Relaxed structures from a DFT study of In on P's site near the interface of Al2O3 on In-terminated InP(001)

They can include metastable forms and reference structures, such as a clean host or a free molecule. Learned potentials proposed many of the starting structures, and made any amorphous part.

A periodic cell (Al58H2In57O98P47, charge +4), relaxed in r2SCAN:
262
Lattice="11.8136 0 0 0 11.8136 0 0.3338 0.4991 31.6408" pbc="T T T"
In 0.458 0.108 0.031
O 7.49 10.59 0.034
In 2.672 3.173 0.059
In 11.467 6.029 0.123
In 5.827 11.78 0.346
In 8.818 9.117 0.554
In 2.853 9.039 0.949
P 4.55 4.623 1.36
P 9.983 4.453 1.472
P 7.329 1.649 1.553
P 10.531 10.665 1.661
P 1.524 1.699 1.818
P 1.302 7.276 1.82
P 7.316 7.437 1.764
P 4.424 10.584 2.072
In 11.371 2.879 2.756
In 3.425 6.316 2.756
In 8.892 0.193 3.048
In 5.939 3.239 3.017
In 8.856 5.984 3.154
In 11.79 9.083 3.179
In 6.012 9.007 3.256
In 2.881 0.285 3.404
P 4.553 1.738 4.646
P 10.292 7.573 4.618
P 10.277 1.674 4.688
P 7.367 4.583 4.67
P 1.438 10.507 4.736
P 7.473 10.547 4.651
P 4.399 7.533 4.797
In 2.54 5.697 5.784
In 5.992 0.191 6.158
In 11.778 0.205 6.155
In 8.819 3.133 6.17
In 6.057 6.086 6.216
In 8.89 9.09 6.185
In 2.944 9.179 6.247
In 11.464 6.362 6.447
In 3.27 2.841 6.471
P 1.454 1.651 7.681
P 7.407 1.666 7.688
P 10.301 4.571 7.706
P 4.486 4.686 7.73
P 1.517 7.588 7.709
P 7.432 7.622 7.679
P 10.358 10.546 7.671
P 4.492 10.574 7.669
In 2.992 0.194 9.202
In 8.897 0.205 9.199
In 11.852 3.166 9.223
In 8.872 6.139 9.211
In 5.948 9.09 9.189
In 6.009 3.12 9.266
In 2.986 6.119 9.322
In 11.78 9.142 9.262
P 4.445 1.7 10.648
P 7.424 10.548 10.65
P 10.383 1.675 10.653
P 1.475 4.654 10.683
P 7.427 4.67 10.673
P 4.502 7.606 10.667
P 10.379 7.578 10.666
P 1.503 10.566 10.664
In 5.982 0.251 12.144
In 8.941 3.193 12.147
In 2.965 9.05 12.128
In 11.841 0.221 12.214
In 2.982 3.191 12.154
In 5.974 6.142 12.214
In 11.843 6.132 12.228
In 8.893 9.072 12.158
P 4.466 10.539 13.49
P 1.489 1.769 13.611
P 7.453 1.756 13.582
P 4.472 4.645 13.606
P 10.339 10.538 13.633
P 10.39 4.629 13.666
P 1.51 7.63 13.651
P 7.494 7.579 13.665
In 3.035 0.245 14.94
In 5.998 9.178 15.006
In 8.918 0.297 15.107
In 5.943 3.172 15.114
In 3.002 6.116 15.094
In 11.841 3.183 15.233
In 8.948 6.068 15.22
In 11.761 9.029 15.166
P 4.615 7.589 16.45
P 1.416 10.736 16.374
P 4.641 1.461 16.462
P 7.29 10.768 16.489
P 1.568 4.695 16.614
P 10.411 1.632 16.687
P 7.426 4.57 16.661
P 10.489 7.446 16.761
In 2.98 9.123 17.471
In 8.829 9.126 17.586
In 3.053 2.928 17.677
In 6.329 6.445 17.98
In 0.354 0.408 18.215
In 8.851 2.987 18.203
O 1.477 7.966 18.352
In 6.045 0.35 18.494
In 0.48 6.171 18.482
O 7.285 8.128 18.618
O 1.5 2.033 18.786
O 7.779 1.402 19.161
O 4.453 3.319 19.15
H 9.632 4.093 19.276
O 2.633 10.178 19.3
O 8.592 10.259 19.385
O 3.373 6 19.65
Al 1.272 9.009 19.744
O 4.295 0.695 19.756
O 5.602 10.261 19.806
O 0.695 4.607 19.916
Al 7.109 9.313 19.94
Al 4.589 4.827 19.99
O 6.069 5.827 19.972
O 11.367 9.344 19.971
O 11.527 11.786 20.129
Al 1.101 2.924 20.245
Al 10.071 10.676 20.343
Al 3.94 10.859 20.318
O 11.721 6.965 20.635
Al 4.361 2.239 20.748
Al 7.944 1.424 20.974
O 11.384 2.479 21.006
O 6.232 2.173 21.139
Al 3.071 6.824 21.12
O 2.252 8.343 21.081
O 2.582 2.942 21.222
O 9.506 0.468 21.358
Al 0.436 5.512 21.399
O 7.132 8.257 21.409
Al 6.185 6.728 21.535
Al 10.93 8.355 21.498
O 4.744 4.025 21.58
O 9.546 9.585 21.649
O 8.507 3.077 21.694
Al 11.341 0.815 21.807
O 3.155 10.667 21.98
Al 10.232 3.278 22.127
Al 6.676 3.688 22.117
O 2.103 5.67 22.132
O 4.521 6.931 22.13
O 7.28 11.963 22.169
O 4.249 1.192 22.352
O 10.91 4.903 22.395
O 1.206 0.917 22.547
Al 3.051 4.084 22.579
O 6.911 5.455 22.55
O 9.822 7.403 22.638
Al 2.142 9.272 22.606
Al 8.437 8.595 22.705
O 0.321 9.089 22.656
Al 5.928 1.101 22.812
Al 8.916 11.529 23.036
Al 2.824 12.15 22.989
O 10.806 11.507 23.262
O 10.925 2.322 23.456
O 6.486 2.708 23.586
Al 10.237 6.035 23.63
O 1.578 3.74 23.746
O 4.123 4.774 23.85
O 2.871 8.129 23.778
Al 0.991 2.061 23.938
Al 3.788 6.583 23.921
O 8.509 9.998 23.904
Al 11.757 10.245 23.963
O 7.571 7.719 24.068
O 8.757 1.115 24.22
Al 7.259 6.006 24.228
O 1.769 10.359 24.233
O 8.935 5.191 24.447
O 2.745 1.265 24.531
O 6.075 0.484 24.6
O 11.707 6.39 24.576
Al 7.261 1.778 24.842
Al 1.154 5.117 24.838
O 5.263 6.81 24.892
Al 10.248 1.628 25.095
Al 2.399 9.004 25.24
Al 8.164 8.966 25.324
O 12.029 1.455 25.413
Al 5.008 4.697 25.375
O 6.77 4.789 25.43
O 2.587 5.962 25.37
O 10.985 9.565 25.395
O 6.348 9.605 25.638
O 9.442 7.6 25.777
Al 8.48 4.127 25.883
Al 11.38 7.781 25.863
Al 3.665 1.489 26.015
O 10.15 3.292 26.002
Al 5.412 8.172 26.027
Al 6.023 11.284 26.037
O 4.548 3.082 26.123
O 7.758 2.51 26.34
O 1.015 4.304 26.44
O 1.257 8.349 26.391
O 3.745 8.775 26.351
O 9.711 0.467 26.568
O 4.53 11.902 26.747
Al 10.28 10.494 26.856
Al 0.761 0.967 26.961
O 4.469 5.427 27.038
O 8.61 9.707 26.954
Al 2.605 5.128 27.089
Al 11.411 3.558 27.205
O 11.14 6.516 27.169
Al 9.39 6.612 27.217
O 12.07 11.167 27.206
O 2.369 1.51 27.276
O 6.561 7.553 27.315
O 8.646 5.043 27.418
O 6.882 12.074 27.427
Al 8.366 1.265 27.642
Al 2.64 8.121 27.739
Al 4.761 3.745 27.869
O 11.548 1.962 28.059
O 1.991 6.454 28.102
Al 5.517 6.414 28.298
Al 7.818 8.767 28.306
O 10.898 9.319 28.347
O 3.02 3.86 28.387
Al 5.317 0.511 28.477
Al 0.338 6.103 28.507
O 4.838 2.19 28.612
O 6.102 4.71 28.648
O 4.215 7.708 28.587
O 8.932 7.389 28.692
Al 0.472 10.285 28.684
Al 7.811 4.378 28.845
O 11.623 4.417 28.792
O 2.074 9.542 28.841
Al 3.027 1.987 28.891
O 8.431 2.734 28.967
O 6.469 9.745 29.011
O 9.08 12.124 29.117
Al 10.681 1.012 29.328
O 3.646 12.024 29.311
Al 10.18 8.291 29.671
Al 5.278 8.627 29.665
O 11.638 7.099 29.785
O 11.83 11.583 29.849
O 8.774 9.509 29.866
Al 7.761 11.018 29.863
O 6.128 7.111 29.983
Al 3.04 10.565 29.953
O 6.342 12.182 29.956
Al 0.459 3.412 30.105
O 1.739 2.167 30.162
O 8.12 4.886 30.549
O 10.886 2.292 30.651
O 4.231 9.492 30.737
H 4.343 2.809 30.969
In 8.926 3.033 31.148
O 1.182 4.639 31.18
O 2.114 10.853 31.425
O 10.376 8.158 31.482
In 6.891 6.2 31.63

A periodic cell (Al58H2In57O98P47, charge +2), relaxed in r2SCAN:
262
Lattice="11.8136 0 0 0 11.8136 0 0.3338 0.4991 31.6408" pbc="T T T"
O 7.509 10.632 0.016
In 8.957 2.975 0.139
In 2.694 3.198 0.211
In 11.611 6.17 0.163
In 5.894 0.091 0.291
In 8.821 9.143 0.571
In 2.873 9.098 0.977
P 4.588 4.674 1.394
P 7.364 1.691 1.643
P 10.175 4.637 1.66
P 7.274 7.472 1.7
P 10.536 10.691 1.691
P 1.402 1.766 1.907
P 1.412 7.305 1.9
P 4.458 10.703 2.006
In 8.893 0.19 3.091
In 5.908 3.24 3.07
In 3.483 6.146 3.104
In 11.415 3.044 3.165
In 8.756 6.098 3.204
In 5.991 9.074 3.234
In 11.8 9.081 3.187
In 2.858 0.31 3.381
In 1.581 4.638 4.409
P 10.277 7.601 4.644
P 4.517 1.743 4.676
P 7.33 4.619 4.707
P 1.451 10.512 4.745
P 7.472 10.566 4.654
P 10.176 1.619 4.78
P 4.533 7.698 4.766
In 5.963 0.178 6.169
In 11.793 0.206 6.172
In 8.757 3.149 6.22
In 5.973 6.162 6.2
In 2.941 9.079 6.21
In 8.879 9.11 6.205
In 11.556 6.199 6.306
In 3.286 3.007 6.447
P 1.474 1.721 7.638
P 1.469 7.538 7.63
P 7.355 1.659 7.72
P 10.26 4.591 7.716
P 4.511 4.73 7.748
P 7.419 7.637 7.69
P 4.439 10.561 7.655
P 10.358 10.557 7.689
In 2.978 0.219 9.165
In 8.882 0.21 9.189
In 5.953 3.169 9.233
In 11.832 3.181 9.189
In 2.94 6.135 9.202
In 8.856 6.164 9.205
In 5.915 9.101 9.17
In 11.815 9.066 9.16
P 4.427 1.711 10.644
P 10.37 1.687 10.644
P 4.455 7.597 10.633
P 1.474 10.562 10.61
P 7.401 10.553 10.646
P 1.467 4.674 10.652
P 7.412 4.677 10.669
P 10.375 7.596 10.659
In 5.959 0.261 12.122
In 2.954 3.202 12.119
In 8.925 3.206 12.124
In 2.946 9.065 12.077
In 8.879 9.076 12.132
In 11.828 0.21 12.168
In 11.833 6.137 12.191
In 5.942 6.154 12.171
P 4.443 10.542 13.476
P 1.47 1.766 13.588
P 7.439 1.764 13.571
P 4.449 4.652 13.589
P 1.496 7.645 13.629
P 7.47 7.583 13.646
P 10.322 10.545 13.62
P 10.378 4.64 13.654
In 3.015 0.249 14.919
In 5.976 9.179 14.983
In 8.902 0.302 15.087
In 5.924 3.182 15.086
In 2.983 6.127 15.066
In 11.749 9.035 15.14
In 11.827 3.184 15.202
In 8.926 6.075 15.193
P 4.625 1.469 16.447
P 4.596 7.594 16.442
P 1.397 10.743 16.372
P 7.273 10.769 16.477
P 7.404 4.578 16.649
P 1.549 4.704 16.596
P 10.397 1.64 16.674
P 10.471 7.452 16.746
In 2.957 9.124 17.461
In 8.812 9.13 17.574
In 3.037 2.938 17.656
In 6.31 6.452 17.974
In 0.331 0.421 18.209
In 8.834 2.995 18.181
O 1.465 7.961 18.359
In 6.032 0.352 18.474
In 0.45 6.173 18.467
O 7.275 8.129 18.619
O 1.495 2.037 18.778
O 7.775 1.398 19.141
O 4.431 3.321 19.143
H 9.612 4.099 19.262
O 2.632 10.164 19.304
O 8.596 10.25 19.386
O 4.282 0.688 19.74
O 3.376 6.008 19.656
Al 1.269 9.002 19.752
O 5.598 10.257 19.812
O 0.693 4.612 19.906
Al 7.107 9.313 19.944
Al 4.583 4.825 19.987
O 6.063 5.825 19.971
O 11.367 9.343 19.991
O 11.526 11.786 20.127
Al 1.095 2.927 20.236
Al 10.072 10.674 20.347
Al 3.937 10.853 20.317
O 11.706 6.962 20.639
Al 4.346 2.234 20.733
Al 7.941 1.413 20.955
O 11.374 2.48 20.982
O 6.222 2.162 21.111
Al 3.07 6.821 21.131
O 2.24 8.335 21.093
O 2.572 2.946 21.222
O 9.503 0.46 21.348
Al 0.433 5.509 21.395
O 7.13 8.248 21.409
Al 6.179 6.722 21.538
Al 10.925 8.351 21.511
O 4.739 4.017 21.573
O 8.5 3.068 21.675
O 9.534 9.583 21.657
Al 11.334 0.824 21.819
O 3.151 10.654 21.982
Al 10.226 3.271 22.112
Al 6.662 3.675 22.1
O 2.099 5.663 22.128
O 4.519 6.934 22.142
O 7.27 11.939 22.129
O 4.236 1.177 22.326
O 10.908 4.893 22.389
O 1.206 0.911 22.541
O 6.908 5.441 22.54
Al 3.045 4.082 22.588
O 9.82 7.395 22.647
Al 2.13 9.265 22.618
Al 8.429 8.581 22.714
O 0.312 9.076 22.675
Al 5.917 1.077 22.776
Al 8.909 11.502 23.019
Al 2.819 12.142 22.988
O 10.8 11.485 23.253
O 10.933 2.287 23.417
O 6.466 2.684 23.553
Al 10.247 6.023 23.636
O 1.574 3.736 23.76
O 4.126 4.777 23.847
O 2.853 8.119 23.792
Al 1 2.048 23.948
Al 3.781 6.582 23.943
O 8.492 9.98 23.911
Al 11.746 10.236 23.983
O 7.558 7.696 24.064
O 8.753 1.112 24.162
Al 7.287 5.978 24.216
O 1.764 10.36 24.231
O 8.939 5.163 24.424
O 6.069 0.446 24.545
O 2.743 1.278 24.518
O 11.714 6.371 24.583
Al 7.251 1.748 24.794
Al 1.157 5.098 24.877
O 5.228 6.806 24.939
Al 10.246 1.606 25.067
Al 8.147 8.942 25.341
Al 2.388 9.011 25.252
O 12.027 1.428 25.405
Al 5.003 4.717 25.391
O 6.771 4.787 25.42
O 2.604 5.931 25.403
O 10.977 9.55 25.41
O 6.327 9.58 25.642
O 9.434 7.562 25.775
O 10.163 3.285 25.947
Al 8.485 4.096 25.875
Al 11.375 7.771 25.873
Al 3.623 1.506 26.029
Al 5.976 11.267 25.994
O 4.531 3.089 26.123
Al 5.389 8.16 26.086
O 7.746 2.483 26.273
O 1.251 8.33 26.385
O 3.727 8.811 26.365
O 9.699 0.429 26.482
O 1.005 4.299 26.473
O 4.488 11.899 26.706
Al 10.274 10.49 26.89
Al 0.703 0.992 27.001
O 8.609 9.672 26.964
Al 2.619 5.12 27.135
O 4.506 5.41 27.084
Al 11.362 3.583 27.226
O 11.145 6.516 27.18
Al 9.388 6.584 27.232
O 12.055 11.176 27.224
O 2.331 1.53 27.29
O 6.6 7.521 27.312
O 8.695 4.991 27.421
O 6.842 12.063 27.354
Al 8.369 1.193 27.554
Al 2.62 8.145 27.761
Al 4.799 3.723 27.881
O 11.484 1.996 28.058
O 1.996 6.464 28.121
Al 5.593 6.359 28.306
Al 7.828 8.736 28.331
Al 5.3 0.485 28.448
O 3.05 3.86 28.41
O 10.887 9.351 28.394
Al 0.342 6.112 28.524
O 4.239 7.701 28.541
O 4.829 2.163 28.606
O 6.224 4.619 28.617
O 8.739 2.596 28.747
O 8.957 7.367 28.707
O 11.643 4.434 28.814
Al 0.401 10.394 28.768
Al 3.016 1.989 28.912
Al 7.95 4.174 28.862
O 2.008 9.57 28.859
O 6.457 9.712 29.003
O 9.036 11.99 29.011
Al 10.424 1.251 29.35
O 3.63 12.007 29.288
Al 10.19 8.297 29.7
Al 5.265 8.598 29.666
O 11.632 7.092 29.804
O 11.668 11.745 29.846
O 8.732 9.447 29.906
Al 7.753 10.988 29.855
O 6.338 12.16 29.908
O 6.122 7.066 29.967
Al 3.018 10.559 29.958
O 1.73 2.186 30.182
Al 0.494 3.47 30.152
O 8.18 4.762 30.557
O 10.866 2.442 30.732
O 4.194 9.46 30.723
H 4.291 2.712 31.1
O 1.233 4.698 31.209
O 2.069 10.88 31.409
O 10.483 8.264 31.499
In 0.725 0.648 31.636
In 6.89 6.127 31.604

A periodic cell (Al58H2In57O98P47, charge +2), relaxed in r2SCAN:
262
Lattice="11.8136 0 0 0 11.8136 0 0.3338 0.4991 31.6408" pbc="T T T"
In 11.341 5.965 0.059
O 7.423 10.534 0.052
In 5.762 0.058 0.349
In 2.825 2.664 0.254
In 0.257 11.313 0.33
In 8.564 8.886 0.573
In 3.137 8.801 0.994
P 4.482 4.462 1.194
P 7.42 1.669 1.554
P 1.327 1.321 1.744
P 10.293 10.31 1.805
P 7.147 7.263 1.869
P 4.496 10.589 2.088
P 0.615 6.666 2.31
In 3.316 6.407 2.387
P 10.791 5.101 2.563
In 5.861 3.209 2.998
In 8.836 0.142 3.102
In 11.817 2.825 3.208
In 2.851 0.125 3.404
In 5.854 8.945 3.439
In 11.59 8.905 3.469
In 8.726 6.219 3.588
In 1.34 5.041 4.433
P 4.41 1.749 4.606
P 10.198 1.609 4.712
P 7.222 4.544 4.729
P 4.22 7.421 4.68
P 7.332 10.59 4.706
P 1.354 10.429 4.786
P 10.052 7.751 5.074
In 11.69 0.155 6.214
In 5.831 0.25 6.171
In 3.008 3.057 6.245
In 8.771 3.145 6.212
In 5.782 6.082 6.195
In 2.861 8.988 6.24
In 11.663 6.285 6.389
In 8.64 9.278 6.438
P 1.367 1.711 7.621
P 4.346 10.56 7.627
P 7.287 1.701 7.698
P 10.213 4.65 7.7
P 4.295 4.673 7.703
P 7.204 7.609 7.707
P 1.383 7.687 7.836
P 10.245 10.641 7.82
In 2.884 0.237 9.135
In 5.829 3.201 9.181
In 11.727 3.203 9.166
In 2.853 6.155 9.23
In 8.755 6.167 9.166
In 5.779 9.112 9.2
In 8.765 0.302 9.26
In 11.723 9.16 9.282
P 4.354 1.715 10.622
P 7.301 4.696 10.645
P 10.294 1.745 10.687
P 1.38 4.671 10.655
P 4.361 7.606 10.681
P 10.26 7.604 10.662
P 1.408 10.649 10.681
P 7.305 10.565 10.653
In 5.879 0.283 12.116
In 2.893 3.216 12.099
In 8.829 3.263 12.12
In 2.861 9.097 12.096
In 8.8 9.096 12.131
In 11.758 0.277 12.207
In 5.881 6.175 12.178
In 11.75 6.154 12.171
P 4.382 10.562 13.488
P 1.424 1.809 13.616
P 7.376 1.782 13.565
P 4.391 4.66 13.586
P 1.422 7.651 13.628
P 10.256 10.564 13.621
P 10.311 4.665 13.659
P 7.415 7.6 13.661
In 2.969 0.279 14.92
In 2.932 6.143 15.05
In 5.928 9.205 14.973
In 8.853 0.334 15.072
In 5.873 3.199 15.076
In 11.691 9.052 15.124
In 11.782 3.229 15.199
In 8.88 6.099 15.197
P 4.566 7.602 16.424
P 1.355 10.752 16.36
P 4.597 1.479 16.451
P 7.24 10.786 16.474
P 7.361 4.588 16.648
P 1.524 4.718 16.606
P 10.358 1.671 16.663
P 10.443 7.464 16.75
In 2.939 9.147 17.419
In 8.786 9.146 17.542
In 3.038 2.969 17.659
In 6.282 6.475 17.956
In 0.314 0.464 18.158
In 8.808 3.027 18.169
O 1.486 7.958 18.355
In 6.043 0.37 18.451
In 0.43 6.193 18.451
O 7.265 8.138 18.611
O 1.502 2.044 18.782
O 4.46 3.319 19.145
O 7.777 1.415 19.152
H 9.595 4.102 19.276
O 2.664 10.173 19.285
O 8.612 10.253 19.374
O 3.426 6.005 19.64
Al 1.31 9.013 19.733
O 4.319 0.697 19.756
O 5.622 10.262 19.827
O 0.714 4.62 19.906
Al 7.124 9.318 19.933
Al 4.631 4.825 19.98
O 6.111 5.821 19.966
O 11.414 9.36 19.986
O 11.537 11.801 20.088
Al 1.122 2.94 20.236
Al 10.096 10.672 20.314
Al 3.966 10.857 20.299
O 11.741 6.976 20.635
Al 4.382 2.243 20.734
Al 7.968 1.431 20.959
O 11.417 2.486 21.026
O 6.258 2.186 21.141
Al 3.109 6.825 21.105
O 2.285 8.343 21.076
O 2.606 2.95 21.215
O 9.531 0.476 21.341
Al 0.468 5.524 21.386
O 7.169 8.258 21.407
Al 6.223 6.727 21.519
Al 10.971 8.37 21.497
O 4.772 4.033 21.577
O 9.581 9.594 21.636
O 8.54 3.081 21.702
Al 11.381 0.8 21.757
O 3.182 10.676 21.967
Al 10.265 3.286 22.142
Al 6.715 3.696 22.113
O 2.139 5.674 22.121
O 4.559 6.929 22.12
O 7.314 11.984 22.179
O 4.275 1.205 22.35
O 10.947 4.915 22.393
O 1.236 0.927 22.539
Al 3.089 4.09 22.567
O 6.951 5.464 22.551
O 9.866 7.419 22.636
Al 2.185 9.275 22.595
Al 8.479 8.606 22.692
O 0.365 9.094 22.665
Al 5.954 1.116 22.807
Al 8.962 11.544 23.019
Al 2.855 12.155 22.984
O 10.856 11.515 23.222
O 10.955 2.372 23.498
O 6.522 2.718 23.585
Al 10.286 6.055 23.628
O 1.625 3.745 23.742
O 2.928 8.143 23.767
Al 1.007 2.074 23.926
O 4.168 4.77 23.851
Al 3.847 6.59 23.913
O 8.564 10.013 23.889
Al 11.809 10.27 23.954
O 7.636 7.736 24.07
O 8.812 1.106 24.228
Al 7.293 6.029 24.228
O 1.823 10.374 24.225
O 8.991 5.206 24.45
O 2.793 1.261 24.531
O 6.097 0.501 24.607
O 11.762 6.408 24.565
Al 7.309 1.777 24.828
Al 1.203 5.13 24.825
O 5.343 6.838 24.842
Al 10.291 1.65 25.122
Al 2.459 9.016 25.23
O 2.635 5.99 25.344
Al 8.228 8.988 25.31
O 12.075 1.419 25.396
Al 5.083 4.65 25.35
O 6.833 4.795 25.421
O 11.049 9.599 25.395
O 6.406 9.63 25.623
O 9.522 7.62 25.751
Al 8.551 4.132 25.878
Al 11.448 7.802 25.853
Al 3.731 1.479 26.003
O 10.229 3.304 26.046
Al 5.481 8.186 25.994
O 4.662 3.043 26.112
Al 6.072 11.301 26.053
O 7.837 2.516 26.302
O 3.812 8.778 26.332
O 1.077 4.322 26.423
O 1.318 8.375 26.387
O 9.773 0.479 26.591
O 4.576 11.904 26.78
Al 0.831 0.967 26.945
O 8.673 9.727 26.933
Al 10.345 10.508 26.868
O 4.559 5.437 26.979
Al 2.676 5.161 27.055
Al 11.506 3.574 27.243
O 11.211 6.539 27.166
Al 9.46 6.624 27.184
O 0.323 11.179 27.233
O 2.432 1.526 27.257
O 6.631 7.565 27.272
O 8.71 5.061 27.407
O 6.932 12.105 27.417
Al 8.42 1.269 27.642
Al 2.724 8.14 27.741
Al 4.837 3.753 27.844
O 11.659 1.959 28.071
O 2.063 6.477 28.082
O 3.104 3.891 28.281
Al 5.596 6.429 28.268
Al 7.873 8.79 28.278
O 10.933 9.358 28.351
Al 5.344 0.528 28.515
Al 0.409 6.147 28.518
O 6.166 4.729 28.634
O 8.981 7.407 28.641
O 4.299 7.707 28.573
O 4.871 2.221 28.666
Al 0.554 10.26 28.686
Al 7.878 4.407 28.838
O 11.717 4.449 28.811
O 2.162 9.544 28.834
Al 3.06 2.054 28.86
O 8.391 2.723 28.876
O 6.531 9.768 28.96
O 9.163 12.162 29.168
Al 10.81 0.995 29.35
O 3.632 12.047 29.365
Al 5.373 8.633 29.646
Al 10.194 8.29 29.652
O 11.743 7.23 29.754
O 8.813 9.519 29.857
Al 7.796 11.031 29.898
O 11.955 11.556 29.892
O 6.417 12.22 29.938
O 6.246 7.119 29.951
Al 3.084 10.548 30.03
O 1.952 2.467 30.204
Al 0.448 3.461 30.229
O 10.877 2.3 30.602
O 8.22 4.791 30.56
O 4.374 9.541 30.704
In 8.81 2.757 30.984
O 0.847 4.67 31.399
O 10.132 7.892 31.433
O 2.118 10.498 31.52
H 4.597 1.96 31.633
In 6.876 6.064 31.607
